Compound & Space group & Case & Theory & Remark & Configurational energy relative to the ordered P3m1 structure containing 40% unlike pairs [meV/atom] \\
\hline
trigonal NbMoSi₂C₄ & P3m1 & P3m1-type order, 10% pairs of dissimilar atoms & HSE & doubtful: it includes the strain energy of another functional's geometry & -122.6 \\